Simulation summary

Task: estimate the r2SCAN on r2SCAN+rVV10 geometries result for a surface O atom (bonded to 2 Hf, and to Ga of the adsorbate; 0.7 Å below the adsorbate-free surface's top heavy atom) beside the adsorbed product of the step O-GaEt2* + H2O → O-GaEt(OH)* + C2H6 (earlier: GaEt3 binds at O-H and loses Et as C2H6) on monoclinic HfO2(-111) hydroxylated to 2.3 bridged and 2.3 terminal OH groups/nm² (adsorbed at an areal density of 0.76/nm²) (remark: the product may have lower forms).
Answer: Bader atomic charge q(O) in the electronic ground state -1.29 e and Bader charge of O with the core hole (hole charge included) -0.77 e

Task: estimate the r²SCAN result for Sr on La's site next to a vacancy of O in hexagonal La2O3 (P-3m1) (charge -1, on the O site with 6 La at 2.73 Å) (remark: leaves out electrons in basins with no nucleus).
Answer: average partial charge from Bader analysis of 2 oxygen atoms 2.5 Å away from the defect center -1.39 e, average partial charge from Bader analysis of 4 lanthanum atoms 3.1 Å away from the defect center 1.92 e, Bader atomic charge at a single O site (distance to defect centre: 3.1 Å) -1.38 e, average partial charge from Bader analysis of 2 oxygen atoms 3.2 Å away from the defect center -1.45 e, Bader atomic charge at a single O site (distance to defect centre: 3.5 Å) -1.38 e and Bader atomic charge at a single O site (distance to defect centre: 3.7 Å) -1.38 e

Task: estimate the r²SCAN result for a scandium–scandium defect pair (Sc(Zr)–Sc(Zr)) in m-zirconia (q = 0).
Answer: Bader atomic charge at a single O site (distance to defect centre: 4.0 Å) -1.35 e, Bader atomic charge at a single O site (distance to defect centre: 4.1 Å) -1.36 e, Bader atomic charge at a single O site (distance to defect centre: 4.6 Å) -1.31 e, Bader atomic charge at a single O site (distance to defect centre: 4.9 Å) -1.34 e and Bader atomic charge at a single Zr site (distance to defect centre: 5.4 Å) 2.66 e

Task: estimate the r2SCAN on r2SCAN+rVV10 geometries result for a surface O atom (bonded to H and 3 Zn; donating an H bond to O; 1.7 Å below the adsorbate-free surface's top heavy atom) beside the adsorbed product of the step O-H* + TiCl4 → O-TiCl3* + HCl on hydroxylated wurtzite ZnO(10-10) with 3.0 terminal OH, 3.0 bridging OH and 3.0 H2O per nm² (adsorbed at an areal density of 0.75/nm²) (remark: the product may have lower forms).
Answer: Bader atomic charge q(O) in the electronic ground state -1.32 e and Bader charge of O with the core hole (hole charge included) -0.85 e